orthorhombic HfIrGe in No. 62, (112) face by PBEsol -> work function Φ 4.5 eV
orthorhombic CaAu in No. 63, (010) face by r²SCAN -> work function Φ 2.6 eV
orthorhombic Cu₂Au₅Al in No. 55, (201) face by r²SCAN -> work function Φ 5.0 eV
rhombohedral W₇Mo in No. 166, (011̄5) face by r²SCAN -> work function Φ 4.3 eV
B2 YMg in No. 221, (110) face by r²SCAN -> work function Φ 3.6 eV
triclinic Pd₁₃B₂ in No. 2, (120) face by r²SCAN -> work function Φ 5.0 eV
monoclinic La₂Ir₂Si in No. 15, (111̄) face by LDA -> work function Φ 3.1 eV
B2 ScRh in Pm-3m, (111) surface by r²SCAN -> work function Φ 3.6 eV
monoclinic NbAs₂ in No. 12, (101̄) face by r²SCAN -> work function Φ 5.1 eV
tetragonal HfCu₂ in No. 139, (112) face by r²SCAN -> work function Φ 3.5 eV
hexagonal Sc₂MnNi₃ in No. 194, (112̄2) face by r²SCAN -> work function Φ 3.7 eV
orthorhombic Sr₂InGe₃ in No. 62, (101) face by r²SCAN -> work function Φ 3.5 eV
Ta3Nb2Ru in C2/m, (101) surface by r²SCAN -> work function Φ 4.6 eV
hexagonal Mn₃Pt in No. 194, (202̄1) face by r²SCAN -> work function Φ 4.4 eV
orthorhombic Sc₅Ge₄ in No. 62, (101) face by r2SCAN+rVV10 -> work function Φ 4.2 eV
hexagonal LaAg₂Ga₃ in No. 191, (112̄0) face by r²SCAN -> work function Φ 4.2 eV
LaZrSb in P4/nmm, (001) surface by r²SCAN -> work function Φ 2.1 eV
double perovskite Ca₂CrWO₆, (113̄) face by r²SCAN -> work function Φ 3.8 eV
monoclinic NiPdSi₂ in No. 11, (110) face, NSP calculation by r²SCAN -> work function Φ 4.7 eV
hexagonal NaAg₅ in No. 191, (303̄1) face by r²SCAN -> work function Φ 3.8 eV
Fe7InN2 in Fm-3m, (110) surface by r²SCAN -> work function Φ 4.3 eV
cubic HfRh₃B in No. 221, (210) face by PBEsol -> work function Φ 4.2 eV
monoclinic ScTi₅N₆ in No. 12, (101̄) face by r²SCAN -> work function Φ 2.6 eV
Ca2In in Pnma, (101) surface by r²SCAN -> work function Φ 3.2 eV
hexagonal Ni₂HfSb in No. 194, (101̄0) face, NSP calculation by r²SCAN -> work function Φ 4.8 eV
orthorhombic MnFeCo₂P₂ in No. 26, (010) face by r²SCAN -> work function Φ 4.8 eV
tetragonal MnRh₄In₃ in No. 123, (111) face by r2SCAN+rVV10 -> work function Φ 4.3 eV
orthorhombic Mn₂Pd₃ in No. 65, (100) face by r²SCAN -> work function Φ 4.2 eV
monoclinic La₃Au₇Ge₄ in No. 12, (112) face by r²SCAN -> work function Φ 3.9 eV
orthorhombic LiAu₂Si in No. 62, (301) face by r²SCAN -> work function Φ 4.4 eV
monoclinic Pd₇Se₂ in No. 14, (113) face by r2SCAN+rVV10 -> work function Φ 5.0 eV
tetragonal LaCdO in No. 129, (101) face by r²SCAN -> work function Φ 2.6 eV